DFT results

PbSeO3, sheet by WC → hole mass (harmonic mean over directions) 0.840 m_e
rhombohedral BaSrF2I2 (No. 166) by vdW-DF-C09 → hole mass (harmonic mean over directions) 0.696 m_e